First-principles data

ordered Cd$_{0.5}$Zn$_{0.5}$Te in R3m, -3.6% biaxial strain parallel to (0001) / PBE+D3 / conduction-band effective mass 0.07 mₑ
BiSbO$_{4}$ in I4$_{1}$/a / WC / conduction-band effective mass 0.72 mₑ
AlB$_{3}$N$_{4}$ in Imm2, at a pressure of 1.5 GPa / GFN1-xTB (tight binding) (remark: doubtful: it relaxed to a cell whose proportions differ from the given one's by over 8%) / conduction-band effective mass 1.25 mₑ
Cs$_{3}$CdCl$_{5}$ in I4/mcm / PBE / conduction-band effective mass 0.54 mₑ
PbSO$_{4}$ in Pmn2$_{1}$ / PBEsol / conduction-band effective mass 0.76 mₑ
cubic BaTiO$_{3}$ in Pm$\bar{3}$m, -3% biaxial strain parallel to (001) / PBE / conduction-band effective mass 0.58 mₑ [observed: unstrained BaTiO3 (P4mm): electron mass = 6.5 m_e]
RuIn$_{3}$ in P4$_{2}$/mnm, ε_[001] = -1.5%, uniaxial / r2SCAN / conduction-band effective mass 0.69 mₑ
LaBiAl$_{2}$O$_{6}$ in P4$_{2}$/mcm, -3% biaxial strain parallel to (001) / r2SCAN / conduction-band effective mass 0.43 mₑ
ScInGaN$_{3}$ in P3m1, -2.4% (10$\bar{1}$0) biaxial strain, out-of-plane dimension fixed / PBE / conduction-band effective mass 0.37 mₑ
In$_{4}$GaAlN$_{6}$ in Cm / PBEsol / conduction-band effective mass 0.08 mₑ
Ba$_{2}$SrTi$_{3}$O$_{9}$ in Pmm2 / r2SCAN / conduction-band effective mass 0.66 mₑ
MgHfO$_{3}$ in P4mm / PBE+D3(BJ) / conduction-band effective mass 0.41 mₑ
SnSi$_{5}$C$_{6}$ in Cm, +2.4% biaxial strain parallel to (001) / GFN1-xTB (tight binding) / conduction-band effective mass 0.50 mₑ
Sn$_{2}$OF$_{2}$ in C2/m, +1% biaxial strain parallel to (001) / LDA / conduction-band effective mass 0.69 mₑ
chalcopyrite CuAlS$_{2}$ / PBE / conduction-band effective mass 0.21 mₑ [observed: electron mass = 0.12 m_e (single crystal, exciton reflectivity analysis)]
Ga$_{5}$AlP$_{6}$ in Pm / PBE (remark: doubtful) / conduction-band effective mass 0.20 mₑ